Calculated properties

## cubic TiIrCu4 (space group #216)
r²SCAN results
electronic density of states near the Fermi level (within about 0.2 eV): 0.772 states/eV per atom

## 1T-VSe2 (space group P-3m1), at 1.5 GPa
PBEsol results
electronic density of states near the Fermi level (within about 0.2 eV): 0.594 states/eV per atom
mean carrier speed at the Fermi energy: 3.055 10⁵ m/s
DOS spin polarization near E_F: -1.49 %
maximum local spin moment: 0.644 μ_B